Simulation summary

## Pca2_1 Hf0.5Zr0.5O2 (001) slab in vacuum (6 cation layers), polar axis c, Hf and Zr in alternate planes, 1×2 cell, with 1 × (OH⁻ added on the positive face and H⁺ added on the negative face) per 53 Å² cell
r²SCAN+rVV10 results
remark: not checked against measurements; sensitive to the arrangement of H
difference in vacuum energy level, positively poled face minus negatively poled face: 1.03 eV